Computed values

(100)-oriented orthorhombic PdSn surface in Pnma, t$_{film}$ = 12.2 Å | rev-vdW-DF2 | vacuum work function: 4.49 eV
monoclinic ordered ZnS$_{0.2}$Se$_{0.8}$ in Cm | PBE | lattice parameter along the a axis: 6.955 Å | lattice constant b: 4.016 Å | length of lattice vector c: 16.56 Å
trigonal ScGe$_{2}$SbTe$_{5}$ in P3m1, neutral missing Sb atom, 36-atom supercell, elemental reference states | r2SCAN+rVV10 (remark: doubtful: it includes the strain energy of another functional's geometry) | formation energy: 1.26 eV
InGaSe2 in P-6m2, neutral Se vacancy (next to 3 In), 32-atom cell, from the pure elements | LDA (remark: doubtful: it includes the strain energy of another functional's geometry) | formation energy: 2.20 eV